With hybrid DFT (HSE06), we obtain for CoCu5 (#65) a calculated Eg of 0.00 eV.
Calculations on NiPtAl2 (P4/mmm) (+0.8% uniaxial strain along [001]) with DFT (PBEsol) (remark: without LO-TO splitting) yield a highest-frequency Γ mode without LO–TO splitting of 344 cm⁻¹.
With SCAN+rVV10, we obtain for YLuNb2O8 (#5) a V/N of 11.9 Å3/atom.
Calculations on ZrMoC2 (#194) with DFT (LDA) (remark: doubtful: it includes the strain energy of another functional's geometry) yield a heat of formation of -0.61 eV/atom.